DFT results

Q: What does r2SCAN + Kubo-Greenwood on PBEsol geometries give for Si randomly substituted for Ti in TiSi (Pnma, orthorhombic) (12.0 per 100 lattice sites, or 24% of the Ti sites, atoms at rest, averaged over directions) (remark: not checked against measurements; may be somewhat high, as the method gives the perfect crystal a resistivity too; the host has few or slow carriers, so it may be off severalfold; the lattice partly rebuilt itself on relaxing)?
A: The residual resistivity is 170 μΩ cm and the residual resistivity per defect concentration is 14 μΩ cm per % of sites.